Task: estimate the DFT-r2SCAN result for the potassium lithium palladium hydride K2Li2PdH4 [I4/mmm, no. 139].
Answer: net magnetization 0.00 μ_B/atom

Task: estimate the DFT-r2SCAN result for Na3BN2 [P21/c].
Answer: net magnetization 0.00 μ_B/atom